Calculated properties

Formula; Space group; Case; Method; Result; measured
Cu2WO4; C2/c; -; r2SCAN; "calculated density 7.27 g/cm3; energy above the lowest-energy combination of other phases 62 meV/atom; cohesive energy E_c 5.35 eV per atom"; -
rocksalt ZrC; -; (100) surface; r2SCAN; WF 4.10 eV; ZrC (Fm-3m): work function 3.8 eV